Q: What does HISS give for the (100) surface plane of radium beryllium phosphide RaBe2P2 [No. 139] (7.5 Å thick)?
A: The IP is 4.59 eV.

Task: estimate the PBEsol+D3(BJ) result for the (010) surface plane of Al2Ga3P2Sb3 [No. 8] (6.2 Å thick).
Answer: IP 4.93 eV

Q: What does HSEsol give for a sheet of ZrPt2Se5Te [Cm] (3 layers) (remark: doubtful)?
A: The IP is 5.26 eV.

Task: estimate the HSE06 hybrid DFT result for the (010) surface plane of zirconium titanium telluride ZrTiTe3 [No. 11] (7.6 Å thick) (remark: doubtful: this k-mesh is coarse for a metal).
Answer: IP 4.84 eV